DFT results

RbInO$_2$ [R-3m] was studied in MACE-MPA-0 (machine-learned potential), where its formation energy equals -1.6 eV per atom. Within LDA, Ge$_2$TiCl$_8$ [C2/m] (remark: doubtful) is found to have an electron effective mass of 0.89 electron masses. Within r2SCAN, MgTiCu$_4$In$_2$ [P4/mmm] is found to have a resistivity from phonons at 300 K (in the basal plane) of 21.29 μΩ cm, a resistivity from phonons at 300 K (along c) of 14.15 μΩ cm, an electron-phonon coupling constant λ of 0.268 and an electrons' mean free path at 300 K of 9.613 nm. Ga4AlAs5 [I-4] was studied in LDA, where its volume equals 22 Å³ per atom.